ruthenium metal in Fm-3m, #225, uniaxial strain εzz, z ⊥ (100), εxx = εyy = εxy = 0 / r²SCAN (remark: run without spin, though a magnetic state lies lower at the highest stress; past the first instability in r2SCAN) / strain energy at 9% tensile strain: 143.4 meV per atom / strain energy at 12% tensile strain: 241.9 meV per atom / strain energy at 15% tensile strain: 357.6 meV per atom / strain energy at 18% tensile strain: 486.2 meV per atom / strain energy at 21% tensile strain: 623.8 meV per atom / strain energy at 24% tensile strain: 766.2 meV per atom
indium(III) phosphide in F-43m, #216, periodically ordered alloy containing 1 Te_P per 8 P lattice sites, F-43m In8P7Te cell, zero net charge, [111] tensile loading, transverse and shear stresses relaxed / r²SCAN / strain energy at 1% tensile strain: 0.5 meV per atom / strain energy at 2.5% tensile strain: 3.3 meV per atom / strain energy at 5% tensile strain: 13.8 meV per atom / strain energy at 7.5% tensile strain: 32.2 meV per atom / strain energy at 10% tensile strain: 57.9 meV per atom / strain energy at 12.5% tensile strain: 89.8 meV per atom
cobalt monoaluminide in Pm-3m, #221, under uniaxial compression along [100], all other stress components relaxed / r²SCAN (remark: run without spin, though a magnetic state lies lower at the highest stress) / strain energy at 0.8% compressive strain: 0.7 meV per atom / strain energy at 2% compressive strain: 4.4 meV per atom / strain energy at 4% compressive strain: 18.8 meV per atom / strain energy at 6% compressive strain: 44.7 meV per atom
cobalt metal in P6_3/mmc, #194, under equibiaxial tensile strain in the (10-10) plane, relaxed along the normal / GGA-PBEsol / strain energy at 0.8% biaxial strain: 1.9 meV per atom / strain energy at 2% biaxial strain: 11.0 meV per atom / strain energy at 4% biaxial strain: 40.9 meV per atom / strain energy at 6% biaxial strain: 86.4 meV per atom
GeTe in R3m, polar rhombohedral structure, in shear on (11-20) along [-1101], other stresses relaxed / r²SCAN (remark: the structure may change to another form before the highest stress) / strain energy at 5.7% shear strain: 9.3 meV per atom / strain energy at 6.1% shear strain: 10.6 meV per atom / strain energy at 7% shear strain: 13.7 meV per atom / strain energy at 8.8% shear strain: 20.5 meV per atom / strain energy at 10.5% shear strain: 28.2 meV per atom / strain energy at 11.3% shear strain: 31.9 meV per atom
Ni2Al3 in P-3m1, #164, Ni2Al3-type (D5₁₃), relaxed shear on (10-11) along [-12-10] / r²SCAN (remark: the indices depend on the axes' setting, which may be turned 180° about c from the usual one) / strain energy at 1.4% shear strain: 0.8 meV per atom / strain energy at 3.5% shear strain: 4.9 meV per atom / strain energy at 7% shear strain: 19.6 meV per atom / strain energy at 10.5% shear strain: 43.3 meV per atom / strain energy at 14% shear strain: 75.3 meV per atom / strain energy at 17.5% shear strain: 114.2 meV per atom
pentatitanium trisilicide in P6_3/mcm, #193, Mn5Si3-type, uniaxial tension along [0001], other stress components relaxed / r²SCAN (remark: run without spin, though a magnetic state lies lower at the highest stress) / strain energy at 1% tensile strain: 1.3 meV per atom / strain energy at 2.5% tensile strain: 7.7 meV per atom / strain energy at 5% tensile strain: 29.1 meV per atom / strain energy at 7.5% tensile strain: 61.7 meV per atom
palladium monosilicide in Pnma, #62, MnP prototype, b < a < c setting, [010] tensile loading, other stresses relaxed to zero / r²SCAN (remark: past the first instability in r2SCAN) / strain energy at 15% tensile strain: 93.4 meV per atom / strain energy at 17.5% tensile strain: 123.3 meV per atom / strain energy at 20% tensile strain: 153.5 meV per atom / strain energy at 21.2% tensile strain: 168.4 meV per atom / strain energy at 22.5% tensile strain: 182.5 meV per atom
zinc(II) oxide in P6_3mc, #186, wurtzite, uniaxial strain perpendicular to the (0001) plane, in-plane lattice parameters fixed / r²SCAN / strain energy at 15% tensile strain: 163.6 meV per atom / strain energy at 18% tensile strain: 204.2 meV per atom
BeTe in F-43m, in shear on (111) along [11-2], other stresses relaxed / r²SCAN / strain energy at 1.4% shear strain: 0.5 meV per atom / strain energy at 3.5% shear strain: 3.0 meV per atom / strain energy at 7% shear strain: 11.7 meV per atom / strain energy at 10.5% shear strain: 25.3 meV per atom / strain energy at 14% shear strain: 43.3 meV per atom / strain energy at 17.5% shear strain: 65.0 meV per atom
niobium mononitride in Fm-3m, #225, under uniaxial compression along [111], all other stress components relaxed / r²SCAN (remark: in r2SCAN the structure is unstable, or nearly so, even before it's strained) / strain energy at 12% compressive strain: 135.6 meV per atom / strain energy at 14% compressive strain: 185.7 meV per atom / strain energy at 16% compressive strain: 239.1 meV per atom / strain energy at 17.3% compressive strain: 276.2 meV per atom / strain energy at 18% compressive strain: 295.5 meV per atom / strain energy at 19% compressive strain: 323.8 meV per atom
wolfram in Im-3m, #229, periodically ordered alloy containing 1 P_W per 16 W lattice sites, neutral W15P supercell, space group Pm-3m, uniaxial tension along [100], transverse stresses relaxed / r²SCAN / strain energy at 13.9% tensile strain: 218.8 meV per atom / strain energy at 15% tensile strain: 243.2 meV per atom / strain energy at 16.2% tensile strain: 270.9 meV per atom / strain energy at 17.5% tensile strain: 297.4 meV per atom
ruthenium oxide in P4_2/mnm, #136, rutile structure, shear on the (010) plane in the [001] direction, remaining stresses relaxed to zero / r²SCAN (remark: run without spin, though a magnetic state lies lower at the highest stress) / strain energy at 21% shear strain: 171.2 meV per atom / strain energy at 24.5% shear strain: 230.0 meV per atom
GaSb in F-43m, in tension along [210], other stresses relaxed / r²SCAN / strain energy at 15% tensile strain: 128.7 meV per atom / strain energy at 17.5% tensile strain: 166.7 meV per atom / strain energy at 20% tensile strain: 206.3 meV per atom / strain energy at 22.5% tensile strain: 246.4 meV per atom / strain energy at 25% tensile strain: 285.5 meV per atom / strain energy at 27.5% tensile strain: 322.5 meV per atom
MoSi2 in P6222, C40 structure, in tension along [2-1-10], other stresses relaxed / r²SCAN (remark: treated as a metal, though r2SCAN gives it a small gap) / strain energy at 15% tensile strain: 243.9 meV per atom / strain energy at 17.5% tensile strain: 306.9 meV per atom / strain energy at 20% tensile strain: 369.6 meV per atom / strain energy at 22.5% tensile strain: 429.9 meV per atom
zirconium monocarbide in Fm-3m, #225, stretched along [110], otherwise unconstrained / r²SCAN (remark: past the first instability in r2SCAN) / strain energy at 15% tensile strain: 288.8 meV per atom / strain energy at 17.5% tensile strain: 375.1 meV per atom / strain energy at 20% tensile strain: 467.2 meV per atom / strain energy at 22.5% tensile strain: 563.7 meV per atom / strain energy at 25% tensile strain: 663.2 meV per atom / strain energy at 27.5% tensile strain: 764.4 meV per atom
titanium disilicide in Cmcm, #63, C49 structure with a < c < b, stretched along [100] under uniaxial stress / r²SCAN (remark: past the first instability in r2SCAN) / strain energy at 15% tensile strain: 180.2 meV per atom / strain energy at 17.5% tensile strain: 228.8 meV per atom / strain energy at 20% tensile strain: 277.2 meV per atom / strain energy at 22.5% tensile strain: 322.9 meV per atom
disilicon dinitride oxide in Cmc2_1, #36, sinoite structure, axes c < b < a, uniaxial tension along [001], other stresses relaxed / r²SCAN / strain energy at 15% tensile strain: 253.4 meV per atom / strain energy at 17.5% tensile strain: 334.0 meV per atom / strain energy at 20% tensile strain: 419.0 meV per atom / strain energy at 22.5% tensile strain: 504.2 meV per atom / strain energy at 25% tensile strain: 584.6 meV per atom
tantalum monocarbide in Fm-3m, #225, sheared along [1-10] on (110), cell otherwise free to relax / r²SCAN / strain energy at 1.4% shear strain: 2.3 meV per atom / strain energy at 3.5% shear strain: 13.7 meV per atom / strain energy at 7% shear strain: 51.7 meV per atom
germanium in Fd-3m, #227, periodically ordered alloy containing 1 Se_Ge per 16 Ge lattice sites, F-43m Ge15Se cell, zero net charge, [111] tensile loading, transverse and shear stresses relaxed / r²SCAN / strain energy at 1% tensile strain: 0.6 meV per atom / strain energy at 2.5% tensile strain: 3.7 meV per atom / strain energy at 5% tensile strain: 15.1 meV per atom / strain energy at 7.5% tensile strain: 33.6 meV per atom / strain energy at 10% tensile strain: 58.1 meV per atom / strain energy at 12.5% tensile strain: 87.5 meV per atom
aluminium phosphide in F-43m, #216, stretched along [110], otherwise unconstrained / r²SCAN / strain energy at 15% tensile strain: 152.4 meV per atom / strain energy at 17.5% tensile strain: 197.7 meV per atom / strain energy at 20% tensile strain: 245.7 meV per atom / strain energy at 22.5% tensile strain: 295.6 meV per atom / strain energy at 25% tensile strain: 346.2 meV per atom / strain energy at 27.5% tensile strain: 396.5 meV per atom
iridium monosilicide in Pnma, #62, MnP prototype, b < a < c setting, [010] tensile loading, other stresses relaxed to zero / r²SCAN (remark: past the first instability in r2SCAN) / strain energy at 17.5% tensile strain: 87.8 meV per atom / strain energy at 20% tensile strain: 121.6 meV per atom / strain energy at 22.5% tensile strain: 161.3 meV per atom / strain energy at 25% tensile strain: 204.7 meV per atom / strain energy at 26.1% tensile strain: 224.3 meV per atom / strain energy at 27.5% tensile strain: 248.8 meV per atom